With DFT-r2SCAN, we obtain for Bi<sub>2</sub>CaZn (100) (P4/nmm, #129) an electron work function of 3.8 eV.
With RPBE, we obtain for MoPt2-type Pt<sub>2</sub>W (015) an electron work function of 5.1 eV.
Calculations on C<sub>2</sub>NbTi (31-1) (C2/m, #12) with DFT-r2SCAN yield an electron work function of 3.7 eV.
With DFT-r2SCAN, we obtain for Ir<sub>3</sub>Ni (112) (I4/mmm, #139) (treated as non-magnetic) an electron work function of 5.4 eV.
With DFT-r2SCAN, we obtain for MgPd<sub>2</sub> (013) (Pnma, #62) an electron work function of 4.4 eV.
With DFT-r2SCAN, we obtain for AlW<sub>2</sub> (10-10) (P-3m1, #164) an electron work function of 4.6 eV.
Calculations on the (101) surface of ScNb2Al4 (I4/mmm) with DFT-PBEsol yield an electron work function of 4.5 eV.
With DFT-r2SCAN, we obtain for CaPd<sub>4</sub>Si<sub>2</sub> (211) (P4<sub>2</sub>/mnm, #136) an electron work function of 4.2 eV.
With DFT-r2SCAN, we obtain for Fe<sub>3</sub>GaSi<sub>2</sub> (10-12) (P-3m1, #164) (treated as non-magnetic) an electron work function of 4.8 eV.
With r²SCAN+rVV10, we obtain for BiPt<sub>2</sub>Te<sub>3</sub> (0001) (P-3m1, #164) an electron work function of 4.5 eV.
Calculations on the (10-1) surface of HgSn3SbP (P21/m) with r²SCAN+rVV10 yield an electron work function of 4.0 eV.
With r²SCAN+rVV10, we obtain for CuGaSr (210) (P2<sub>1</sub>3, #198) an electron work function of 3.4 eV.
Calculations on the (11-20) surface of Hf3Te4 (P63/m) with DFT-r2SCAN yield an electron work function of 4.0 eV.
Calculations on the (102) surface of Co2ZnSi (P4/mmm) with DFT-r2SCAN yield an electron work function of 4.8 eV.
With DFT-r2SCAN, we obtain for Co<sub>4</sub>Fe<sub>5</sub>Ge (310) (C2/m, #12) an electron work function of 4.4 eV.
Calculations on Mg<sub>5</sub>Pd<sub>6</sub>Zr (123) (Immm, #71) with DFT-r2SCAN yield an electron work function of 4.1 eV.